CrB (chromium monoboride) (No. 63); DFT-HSE06; electronic density of states near the Fermi level (within about 0.2 eV): 0.378 states/eV per atom; average v_F: 5.442 10⁵ m/s
Sr2Au (Fm-3m); DFT-HSE06; electronic density of states near the Fermi level (within about 0.2 eV): 0.789 states/eV per atom; average v_F: 5.038 10⁵ m/s
Ir3Zn (No. 187); r²SCAN+rVV10; electronic density of states near the Fermi level (within about 0.2 eV): 0.885 states/eV per atom; average v_F: 4.238 10⁵ m/s
ScCu2Ga (No. 123); rev-vdW-DF2; electronic density of states near the Fermi level (within about 0.2 eV): 0.439 states/eV per atom; average v_F: 5.393 10⁵ m/s
IrPt (R-3m); DFT-PBEsol; electronic density of states near the Fermi level (within about 0.2 eV): 1.324 states/eV per atom; average v_F: 4.888 10⁵ m/s; polycrystalline shear modulus in the Voigt-Reuss-Hill approximation: 146.2 GPa; Hill Young's modulus E_H: 383.5 GPa; elastic stiffness c11: 524.4 GPa; elastic stiffness c12: 267.3 GPa
TiAl5 (C2/m); mBEEF; electronic density of states near the Fermi level (within about 0.2 eV): 0.616 states/eV per atom
D03 Ta3W; SOGGA; electronic density of states near the Fermi level (within about 0.2 eV): 1.002 states/eV per atom; average v_F: 6.454 10⁵ m/s
La2CuZn (No. 160); rVV10; electronic density of states near the Fermi level (within about 0.2 eV): 1.104 states/eV per atom; average v_F: 2.779 10⁵ m/s; polycrystalline shear modulus in the Voigt-Reuss-Hill approximation: 19.03 GPa; Hill Young's modulus E_H: 47.25 GPa; elastic stiffness c11: 79.08 GPa; elastic stiffness c12: 24.80 GPa